{"formula": "beryllium-doped BAs (F-43m) with a dopant concentration of 5.7×10²⁰ atoms/cm³ (1.56% of the boron replaced)", "case": "neutral dopants in a periodic supercell, undoped r2SCAN lattice parameters, without SOC", "xc": "LAK on r2SCAN geometries", "remark": "not checked against measurements", "scattering potential of the dopant for valence band holes (product of cell volume and r.m.s. matrix element, wave vector change 0.57 Å⁻¹, 0.35 eV from the band edge) [eV Å³]": 33}
{"formula": "B-doped diamond (Fd-3m) with [B] = 1.4×10²¹ cm⁻³ (0.781 at.% on C sites)", "case": "neutral dopants in a periodic supercell, undoped r2SCAN lattice parameters, without SOC", "xc": "r2SCAN", "remark": "not checked against measurements", "scattering potential of the dopant for valence band holes (product of cell volume and r.m.s. matrix element, wave vector change 0.76 Å⁻¹, 0.51 eV from the band edge) [eV Å³]": 21}
{"formula": "GaAlAs₂ (P-4m2) with a substitutional C concentration of 6.8×10²⁰/cm³ (3.12% of As lattice sites)", "case": "ordered alloy, neutral dopants in a periodic supercell, undoped r2SCAN lattice parameters, without SOC", "xc": "HSE06 on r2SCAN geometries", "remark": "not checked against measurements", "scattering potential of the dopant for valence band holes (product of cell volume and r.m.s. matrix element, wave vector change 0.55 Å⁻¹, 0.21 eV from the band edge) [eV Å³]": 61}
{"formula": "calcium-doped InP (F-43m) with a dopant concentration of 3.1×10²⁰ atoms/cm³ (1.56% of the indium replaced)", "case": "neutral dopant repeated periodically, cell clamped at the dopant-free r2SCAN+rVV10 lattice, SO coupling ignored", "xc": "LAK on r2SCAN geometries", "remark": "not checked against measurements", "scattering potential of the dopant for valence band holes (product of cell volume and r.m.s. matrix element, wave vector change 0.46 Å⁻¹, 0.16 eV from the band edge) [eV Å³]": 28}